First-principles data

| Compound | Case | Theory | Remark | Result |
|---|---|---|---|---|
| vacancy-compensated Ca-doped Pca2₁ ZrO2, Ca on 3.12% of cation sites and vacancies on 1.56% of O sites | (001)-oriented film at +1% biaxial strain, single Zr31CaO63 special quasirandom structure | r2SCAN+rVV10 | - | mean Born effective charge of Ca 2.55 e; mean Born effective charge of Zr 5.34 e; mean Born effective charge of O -2.67 e |
| Ca-doped tetragonal (P42/nmc) Hf0.25Zr0.75O2 with Ca on 3.12% of cation sites and compensating vacancies on 1.56% of O sites | zero stress, one Zr24Hf7CaO63 special quasirandom structure (SQS) | r2SCAN+rVV10 | - | mean Born effective charge of Ca 2.54 e; mean Born effective charge of Zr 5.40 e; mean Born effective charge of Hf 5.30 e; mean Born effective charge of O -2.69 e |
| tetragonal (P42/nmc) ZrO2 with Ca on 6.25% of the cation sites and compensating vacancies on 3.12% of the O sites | clamped to the polar phase's (111) plane at -2% biaxial strain, in its own lowest orientation, one quasi-random Zr30Ca2O62 cell | r2SCAN+rVV10 | the tetragonal cell is distorted, and is tetragonal only on average | mean Born effective charge of Ca 2.51 e; mean Born effective charge of Zr 5.38 e; mean Born effective charge of O -2.69 e |
| wurtzite Al0.67Sc0.33N with 4.17% Ca and 4.17% Si on the cation sublattice | zero stress, one Al28Sc16Si2Ca2N48 special quasirandom structure (SQS) | r2SCAN+rVV10 | - | mean Born effective charge of Ca (perpendicular to c) 2.18 e; mean Born effective charge of Ca (along c) 2.09 e; mean Born effective charge of N (perpendicular to c) -2.76 e; mean Born effective charge of N (along c) -2.92 e |